Calculated properties

At the DFT-PBE level, Pb2ZrHfO6 in P4/mmm, #123 shows an a of 4.169 angstrom, a unit-cell edge length c of 8.342 angstrom, a D_calc of 8.932 g/cm3 and a mean nearest-neighbour (NN) spacing of 2.252 angstrom.

According to DFT-r2SCAN, CsLiAu2Cl6 in I-4m2, #119 (at 1.5 GPa) has an a of 7.181 angstrom, a unit-cell edge length c of 10.55 angstrom, a D_calc of 4.558 g/cm3, a mean nearest-neighbour (NN) spacing of 2.588 angstrom, a shortest Cs–neighbor distance in the first coordination shell of 3.605 angstrom and a distance from cesium to the furthest atom in its first coordination sphere of 3.666 angstrom.

According to DFT-PBE, alpha-quartz SiO2 in P3221, #154 (at 20 GPa) has an a of 4.463 angstrom, a unit-cell edge length c of 5.177 angstrom, a D_calc of 3.352 g/cm3, a mean nearest-neighbour (NN) spacing of 1.606 angstrom, a shortest O–neighbor distance in the first coordination shell of 1.606 angstrom and a distance from oxygen to the furthest atom in its first coordination sphere of 1.620 angstrom. When SiO2 (low quartz, P3121) is measured, a = 4.914, c = 5.406 Å (298 K, synthetic, containing Li and Al in solid solution). When SiO2 (β-quartz (low-temperature form, trigonal), P3121) at ambient pressure is measured, the density is 2.65 g/cm³ (293 K).

According to DFT-PBE, Y2CoAl8 in P4/mmm, #123 has an a of 4.216 angstrom, a unit-cell edge length c of 11.18 angstrom, a D_calc of 3.784 g/cm3, a mean nearest-neighbour (NN) spacing of 2.750 angstrom, a shortest Al–neighbor distance in the first coordination shell of 2.472 angstrom and a distance from aluminum to the furthest atom in its first coordination sphere of 3.027 angstrom.